First-principles data

formula  space group  case  method  remark  result
scheelite-type RbOsO₄  -  -  DFT-r2SCAN  -  Os-site Vzz -14.0 ×10²¹ V/m²; electric field gradient asymmetry η at the osmium nucleus 0.00
LaFeC  Fmmm  -  r²SCAN + spin-orbit coupling  -  orbital contribution to the Fe magnetic moment with spins oriented along the c axis 0.014 Bohr magnetons
GaAlSb₂  I4̄2d, No. 122  Sb vacancy (VSb)  DD-RSH-CAM  further charges may be stable  (+/0) defect level above the top of the valence band 0.57 eV; (+/0) defect level below the bottom of the conduction band 0.89 eV; (0/−) defect level above the top of the valence band 0.65 eV; (0/−) defect level below the bottom of the conduction band 0.82 eV; (−/3−) defect level above the top of the valence band 0.82 eV; (−/3−) defect level below the bottom of the conduction band 0.64 eV
In₄As₃P  Pmm2, No. 25  P vacancy (VP)  DFT-HSE06  further charges may be stable  (3+/+) defect level above the top of the valence band 0.15 eV; (3+/+) defect level below the bottom of the conduction band 0.49 eV; (+/−) defect level above the top of the valence band 0.58 eV; (+/−) defect level below the bottom of the conduction band 0.05 eV
Y₅Mg₄Pt₂  Pbam, No. 55  -  DFT-r2SCAN  -  Pt-site Vzz 27.4 ×10²¹ V/m²; electric field gradient asymmetry η at the platinum nucleus 0.61
T-yttrium tantalate  -  Ta-site W (WTa)  r²SCAN with HSE06 band edges  -  zero-phonon line for hole capture in charge state 0 4.24 eV; lattice relaxation energy for hole capture by the 0 charge state 1.03 eV; average vibrational quantum for hole capture by a center of charge 0 84 meV; lower-bound estimate of the Huang–Rhys parameter S for hole trapping in charge state 0 12.3; classical hole capture barrier from the configuration coordinate diagram (initial charge 0) 2.48 eV; PL peak position for radiative hole capture by the 0 charge state 3.20 eV
Na₄SrHg₃F₁₂  Im3̄, No. 204  -  DFT-r2SCAN  -  electric field gradient asymmetry η at the mercury nucleus 0.22; absolute value of the nuclear quadrupole coupling constant of mercury 516 MHz; Hg NQR frequency ν_NQR (highest line) 260 MHz
MoFeNiPt  I4̄m2, No. 119  -  r²SCAN + spin-orbit coupling  -  μ_orb of Ni (spins ∥ [110]) 0.002 Bohr magnetons; μ_orb of Pt (spins ∥ [110]) 0.006 Bohr magnetons
Ta₂Ru₃  I4/mmm, No. 139  -  DFT-r2SCAN  -  Ranganathan–Ostoja-Starzewski anisotropy index 0.83
I4̄2d AgAlTe₂ (110) on P4/nmm BiOF (001)  -  -  r²SCAN+rVV10 with HSE06 band edges  this method missed its lab check  conduction-band edge of AgAlTe₂ above that of BiOF 0.99 eV
YMn2GeN  Cmcm  -  r²SCAN + spin-orbit coupling  -  local orbital moment on Mn for spin quantisation along the a axis 0.008 Bohr magnetons; orbital contribution to the Mn magnetic moment with spins oriented along the c axis 0.005 Bohr magnetons
MnCo₄Ga₃  R3̄m, No. 166  -  r²SCAN + spin-orbit coupling  -  magnetic anisotropy constant K 0.14 MJ/m³; magneto-crystalline anisotropy energy E_MCA 0.016 meV per magnetic atom
Ti₃IrPd₂  P4/mmm, No. 123  -  DFT-r2SCAN  -  maximum magnon velocity v_max 12 km/s
Hf₂CoPt₉  P4/mmm, No. 123  -  r²SCAN + spin-orbit coupling  -  orbital contribution to the Co magnetic moment with spins oriented along the c axis 0.053 Bohr magnetons
SrGeWO6  P312  -  DFT-r2SCAN  -  root-mean-square displacement of Sr along one axis at 298 K 0.099 Å; root-mean-square displacement of Ge along one axis at 298 K 0.076 Å; root-mean-square displacement of W along one axis at 298 K 0.081 Å; root-mean-square displacement of O along one axis at 298 K 0.091 Å
ZrTi4Ni2  Cmmm  -  DFT-r2SCAN  -  number of interstitial electrons per formula unit 0.30
HfZr₂RhAu₂Al₃  Amm2, No. 38  Mössbauer hyperfine parameters of 197Au  DFT-r2SCAN  -  Mössbauer quadrupole splitting of gold -1.27 mm/s; Au-site Vzz -11.9 ×10²¹ V/m²; electric field gradient asymmetry η at the gold nucleus 0.24
Sr₂Sn  Pnma, No. 62  Sn vacancy (VSn)  DFT-HSE06  further charges may be stable  (2+/+) defect level above the top of the valence band 0.37 eV; (2+/+) defect level below the bottom of the conduction band 0.22 eV
α-Sr2V2O7  P-1  holes  HSE06 + spin-orbit coupling  The holes are so heavy that they may hop rather than move in bands, which the calculation assumes  maximum power factor divided by relaxation time at 600 K 3.8 ×10¹⁰ W/(m K² s); maximum power factor divided by relaxation time at 900 K 4.1 ×10¹⁰ W/(m K² s)
8H-silicon carbide  P6₃mc, No. 186  neutral Si vacancy (VSi), site 2b at 1/3 2/3 0.75, Si-rich  DFT-r2SCAN  -  ΔEf 7.5 eV
MgB₂C₂  Cmce, No. 64  interstitial H atom (Hᵢ)  DFT-HSE06  -  (+/−) defect level above the top of the valence band 1.28 eV; (+/−) defect level below the bottom of the conduction band 0.61 eV
Nb₄AuSnB₂  P6̄m2, No. 187  -  DFT-r2SCAN  -  Au-site Vzz -35.1 ×10²¹ V/m²; electric field gradient asymmetry η at the gold nucleus 0.00; absolute value of the nuclear quadrupole coupling constant of gold 464 MHz; Au NQR frequency ν_NQR (highest line) 232 MHz
Ca₂NbVO₆  P1̄, No. 2  -  r²SCAN + spin-orbit coupling  -  magnetic anisotropy constant K 0.0003 MJ/m³; magneto-crystalline anisotropy energy E_MCA 0.0002 meV per magnetic atom
CrSn₂  Fddd, No. 70  -  r²SCAN + spin-orbit coupling  -  Cr orbital moment for magnetization along [0 1 −0.95] -0.012 Bohr magnetons; local orbital moment on Cr for spin quantisation along the a axis -0.013 Bohr magnetons